First-principles data

a single Co adatom on two layers of pseudomorphic Nb on Mo(110) by r²SCAN+rVV10 (remark: functionals disagree on its spin; the added element's arrangement is assumed) -> d(ad–Nb), shortest, most stable site 2.51 angstrom, zad − z_top(clean) at the lowest-energy site 1.88 angstrom, QTAIM (Bader) charge at the minimum-energy site -0.40 e, magnitude of the Hirshfeld atomic spin population N↑ − N↓ of the adatom at the minimum-energy site 1.88 Bohr magnetons